Calculated properties

| crystal | space group | system | theory | remark | dipole moment per step-edge period μ_step (positive for a work function decrease) [D] |
|---|---|---|---|---|---|
| titanium(III) nitride | Fm-3m | A step (close-packed, with a square microfacet) on the N-ended (111) surface, vicinal (113), terrace width = 4.3 Å, step height = 1 layer, unreconstructed, minimum-energy edge termination (PBEsol, midpoint μ), CN_min = 3 (N), N deficit vs bulk + terraces = 0.33 atoms/period | PBEsol | such dipoles came out smaller than the few measured ones | 0.980 |
| NiAl | Pm-3m | step along [1-11] on the (110) surface, unreconstructed, one layer high, from the vicinal (3 2 -1) surface with terraces 5.8 Å wide | r²SCAN+rVV10 on rescaled PBEsol geometries | such dipoles came out smaller than the few measured ones | 0.186 |
| elemental ruthenium | P6_3/mmc | step along [1-210] (that of faces tilted towards (10-10)) on the (10-11) surface, one-layer step derived from non-reconstructed vicinal (40-43), 18.2 Å terraces capped by a narrowly spaced plane pair, energetically preferred edge termination at the PBEsol level, its lowest-coordination site being Ru with 8 nearest neighbors | LDA on rescaled PBEsol geometries | such dipoles came out smaller than the few measured ones | 0.058 |
| elemental rhodium | Fm-3m | step along [011] on the (100) surface, no reconstruction, monolayer-high, from the (5 -1 1) vicinal surface with 6.7 Å wide terraces | r²SCAN+rVV10 on rescaled PBEsol geometries | such dipoles came out smaller than the few measured ones | 0.106 |
| tungsten silicide | - | step along [3-31] on the (110) surface, C11b structure, unreconstructed, one layer high, from the vicinal (3 2 -3) surface with terraces 5.7 Å wide | LDA on rescaled PBEsol geometries | such dipoles came out smaller than the few measured ones | -0.055 |
| copper | Fm-3m | step along [1-10] on the (110) surface, no reconstruction, monolayer-high, from the (5 5 -1) vicinal surface with 8.9 Å wide terraces | PBEsol | rough, as it depends on the slab's thickness; such dipoles came out smaller than the few measured ones | -0.016 |
| cobalt disilicide | - | A step (close-packed, with a square microfacet) on the (111) surface, fluorite-type, no reconstruction, one-trilayer-high step from the (112) vicinal surface, 8.7 Å wide terraces with full Si-Co-Si termination, edge termination ranked third in stability by PBEsol at the midpoint of the chemical potential range, minimum coordination number 4 (on Co), Si-deficient by 1 atom per period with respect to the crystal and its terraces | RPBE on rescaled PBEsol geometries | such dipoles came out smaller than the few measured ones | 0.643 |
| ruthenium monoaluminide | Pm-3m | step along [011] on the Al-ended (100) surface, unreconstructed, one layer high, from the vicinal (2 -1 1) surface with terraces 4.2 Å wide, third lowest-energy edge termination in PBEsol at midway chemical potentials, whose least coordinated atom is Ru with 8 neighbours, with 1 fewer Al atom per period than the crystal and its terraces would have | LDA on rescaled PBEsol geometries | such dipoles came out smaller than the few measured ones | -0.841 |